Simulation summary

Eu2RuIrGe2 (Pmc21) by PBE+U => unit cell dimension a 4.514 Å, length of lattice vector b 7.165 Å, lattice parameter c 7.572 Å
Cu$_2$In$_2$S$_3$Se (C2) by DFT-PBEsol => unit cell dimension a 12.49 Å, length of lattice vector b 5.553 Å, lattice parameter c 5.550 Å, calculated density 5.120 g/cm3, average nearest-neighbour interatomic distance 2.347 Å, angle between the a and c axes of the conventional cell 116.3 deg